Calculated properties

B3LYP gives ordered Hf0.5Zr0.5SiS in Imma (remark: doubtful: it includes the strain energy of another functional's geometry) an energy of mixing from ZrSiS and HfSiS in the P4/nmm structure of 3.294 meV/atom.
r²SCAN predicts that ordered Hf0.75Zr0.25SiS in I4mm (remark: doubtful: it includes the strain energy of another functional's geometry) has an energy of mixing from ZrSiS and HfSiS in the P4/nmm structure of 0.467 meV/atom.